First-principles data

- Ti12In2TlSn (space group P-6m2): DFT (PBEsol) ρ_calc 6.698 g/cm³, average distance from each atom to its closest neighbor 2.887 Å, a-axis length 5.840 Å, cell length c 9.462 Å, mean distance d_avg of the 12 nearest atoms from the Tl site 2.926 Å
- Pb3Hg3S2Se4 (space group P4mm): r2SCAN meta-GGA ρ_calc 8.571 g/cm³, average distance from each atom to its closest neighbor 2.803 Å, a-axis length 4.223 Å, cell length c 17.42 Å, mean distance d_avg of the 6 nearest atoms from the Hg site 2.925 Å
- Ge2Si (space group Fm-3m, No. 225): DFT (PBE) ρ_calc 4.785 g/cm³, average distance from each atom to its closest neighbor 2.693 Å, a-axis length 6.220 Å, mean distance d_avg of the 10 nearest atoms from the Ge site 2.943 Å
- Ru2PdPtSi2 (space group P-6m2, No. 187): DFT (PBE) ρ_calc 11.14 g/cm³, average distance from each atom to its closest neighbor 2.526 Å, a-axis length 4.165 Å, cell length c 5.551 Å, mean distance d_avg of the 3 nearest atoms from the Pt site 2.405 Å
- ordered Hg0.5Mg0.5Se (space group P63mc, No. 186): DFT (PBEsol) ρ_calc 5.762 g/cm³, average distance from each atom to its closest neighbor 2.601 Å, a-axis length 4.287 Å, cell length c 13.87 Å, mean distance d_avg of the 4 nearest atoms from the Mg site 2.585 Å
- CoAuCuIn (space group F-43m, No. 216), biaxially strained by -3.6% in the (110) plane: DFT-LDA ρ_calc 13.45 g/cm³, average distance from each atom to its closest neighbor 2.526 Å, smallest first-neighbour distance of indium 2.522 Å, longest center-to-vertex distance in the In coordination polyhedron 2.666 Å
- ordered Li0.5Na0.5InSe2 (space group I-4, No. 82): DFT (PBEsol) ρ_calc 4.240 g/cm³, average distance from each atom to its closest neighbor 2.615 Å, a-axis length 6.302 Å, cell length c 11.35 Å, mean distance d_avg of the 4 nearest atoms from the Na site 2.808 Å
- HfGeSi2O8 (space group Immm, No. 71): r2SCAN meta-GGA ρ_calc 6.438 g/cm³, average distance from each atom to its closest neighbor 1.824 Å, a-axis length 5.755 Å, b 6.150 Å, cell length c 6.345 Å, mean distance d_avg of the 6 nearest atoms from the Hf site 2.020 Å
- YInGa2O6 (space group Cm, No. 8): DFT (PBE) ρ_calc 5.705 g/cm³, average distance from each atom to its closest neighbor 1.969 Å, a-axis length 12.39 Å, b 3.379 Å, cell length c 6.148 Å, ∠(a, c) of the conventional cell 96.95 deg
- Rb2WI6 (space group Fm-3m, No. 225): DFT (PBE) ρ_calc 4.837 g/cm³, average distance from each atom to its closest neighbor 3.053 Å, a-axis length 11.53 Å, mean radius of the first coordination shell around the iodine site 2.760 Å
- TaHf2C3 (space group Immm, No. 71): DFT (PBE) ρ_calc 13.13 g/cm³, average distance from each atom to its closest neighbor 2.279 Å, a-axis length 3.244 Å, b 4.592 Å, cell length c 9.749 Å, mean distance d_avg of the 6 nearest atoms from the Hf site 2.308 Å
- V2TiMoO8 (space group Cmmm, No. 65): DFT (PBE) ρ_calc 4.893 g/cm³, average distance from each atom to its closest neighbor 1.958 Å, a-axis length 6.562 Å, b 6.612 Å, cell length c 5.847 Å, mean distance d_avg of the 6 nearest atoms from the Ti site 1.980 Å
- TaMoS2Te2 (space group P3m1, No. 156): rev-vdW-DF2 ρ_calc 7.394 g/cm³, average distance from each atom to its closest neighbor 2.558 Å, a-axis length 3.424 Å, cell length c 13.19 Å, mean distance d_avg of the 6 nearest atoms from the Ta site 2.627 Å
- Ca2MnVO6 (space group P4/mmm): DFT (PBEsol) ρ_calc 4.480 g/cm³, average distance from each atom to its closest neighbor 2.005 Å, a-axis length 3.758 Å, cell length c 7.403 Å, mean distance d_avg of the 12 nearest atoms from the Ca site 2.645 Å
- W3GeSn5 (space group Fmm2, No. 42): DFT (PBE) ρ_calc 11.67 g/cm³, average distance from each atom to its closest neighbor 2.838 Å, a-axis length 5.045 Å, b 15.14 Å, cell length c 9.077 Å, mean distance d_avg of the 10 nearest atoms from the Sn site 2.973 Å
- MoRhIr2 (space group P3m1, No. 156): DFT (PBEsol) ρ_calc 17.07 g/cm³, average distance from each atom to its closest neighbor 2.684 Å, a-axis length 2.733 Å, cell length c 8.774 Å, mean distance d_avg of the 12 nearest atoms from the Ir site 2.726 Å
- palladium monoselenide (space group Fm-3m, No. 225): DFT (PBEsol) ρ_calc 8.738 g/cm³, average distance from each atom to its closest neighbor 2.602 Å, a-axis length 5.204 Å, shortest distance between palladium and a neighbouring atom 2.602 Å [observed: PdSe (P42/m): density 7.8 g/cm³]
- gallium(III) antimonide, ε_[001] = +1.6%, uniaxial: DFT (PBEsol) ρ_calc 5.533 g/cm³, average distance from each atom to its closest neighbor 2.653 Å, smallest first-neighbour distance of gallium 2.653 Å, longest center-to-vertex distance in the Ga coordination polyhedron 2.653 Å, average lateral strain -0.439 % [observed: unstrained GaSb (F-43m): density 5.6137 g/cm³ (single crystal, 298 K)]
- ordered In0.5Ga0.5AlO3 (space group R3, No. 146), R3-ordered, unlike-pair fraction 62%: r2SCAN meta-GGA ρ_calc 5.702 g/cm³, average distance from each atom to its closest neighbor 1.911 Å, a-axis length 5.007 Å, cell length c 26.92 Å
- AuYSeTe (space group P3m1, No. 156), at 2 GPa: DFT (PBE) ρ_calc 6.981 g/cm³, average distance from each atom to its closest neighbor 2.753 Å, mean distance d_avg of the 4 nearest atoms from the Y site 2.858 Å
- BaMnS3 (space group P63/mmc, No. 194): DFT (PBEsol) ρ_calc 4.610 g/cm³, average distance from each atom to its closest neighbor 2.508 Å, a-axis length 6.568 Å, cell length c 5.562 Å, mean distance d_avg of the 6 nearest atoms from the Mn site 2.314 Å
- ordered PtNiGe0.5Si0.5 (space group P-6m2, No. 187): DFT (PBE) ρ_calc 12.63 g/cm³, average distance from each atom to its closest neighbor 2.470 Å, a-axis length 4.063 Å, cell length c 5.595 Å, mean distance d_avg of the 14 nearest atoms from the Pt site 2.741 Å
- ordered Ga0.5Al0.5 (space group R-3m, No. 166): DFT (PBEsol) ρ_calc 4.731 g/cm³, average distance from each atom to its closest neighbor 2.879 Å, a-axis length 2.879 Å, cell length c 14.19 Å, shortest distance between gallium and a neighbouring atom 2.879 Å
- TaNbP2 (space group Imm2), Imm2 order with 17% unlike pairs: DFT (PBE) ρ_calc 8.751 g/cm³, average distance from each atom to its closest neighbor 2.537 Å, a-axis length 3.338 Å, b 3.342 Å, cell length c 34.27 Å
- Cs2HgTe2 (space group Pbam, No. 55): DFT (PBEsol) ρ_calc 5.110 g/cm³, average distance from each atom to its closest neighbor 3.122 Å, a-axis length 8.713 Å, b 10.63 Å, cell length c 5.064 Å, mean radius of the first coordination shell around the tellurium site 2.618 Å
- TaZrS4 (space group P-6m2, No. 187): PBE+D3(BJ) ρ_calc 5.518 g/cm³, average distance from each atom to its closest neighbor 2.517 Å, a-axis length 3.411 Å, cell length c 11.96 Å, mean distance d_avg of the 6 nearest atoms from the Zr site 2.539 Å
- AgTlSe2 (space group I-42d, No. 122): DFT (PBEsol) ρ_calc 6.868 g/cm³, average distance from each atom to its closest neighbor 2.619 Å, a-axis length 6.095 Å, cell length c 12.24 Å, shortest distance between silver and a neighbouring atom 2.595 Å
- Sc3Al2InN6 (space group P-1, No. 2), P-1-ordered, unlike-pair fraction 36%: r2SCAN meta-GGA ρ_calc 5.002 g/cm³, average distance from each atom to its closest neighbor 2.096 Å, a-axis length 5.390 Å, b 6.910 Å, cell length c 7.618 Å
- wurtzite SiGe (space group P63mc): DFT (PBE) ρ_calc 3.821 g/cm³, average distance from each atom to its closest neighbor 2.418 Å, a-axis length 3.941 Å, cell length c 6.508 Å, shortest distance between silicon and a neighbouring atom 2.418 Å
- Sr2TiSnO6 (space group P4/mbm): DFT (PBE) ρ_calc 5.625 g/cm³, average distance from each atom to its closest neighbor 2.126 Å, a-axis length 5.646 Å, cell length c 8.110 Å
- CrNiCl3Br3 (space group R3, No. 146): rev-vdW-DF2 ρ_calc 4.080 g/cm³, average distance from each atom to its closest neighbor 2.369 Å, a-axis length 6.079 Å, cell length c 17.43 Å, mean distance d_avg of the 6 nearest atoms from the Ni site 2.385 Å
- LiNO2 (space group Imm2, No. 44): DFT (PBEsol) ρ_calc 2.183 g/cm³, average distance from each atom to its closest neighbor 1.502 Å, a-axis length 3.177 Å, b 5.073 Å, cell length c 4.998 Å, mean distance d_avg of the 7 nearest atoms from the Li site 2.247 Å